formula; symmetry; system; theory; mean density of states in a window of roughly ±0.4 eV centred on EF [states/eV per atom]
TaNb6; I4/mmm; neutral Ta-on-Nb antisite (site 2 of 3), 35-atom cell; r2SCAN meta-GGA; 1.360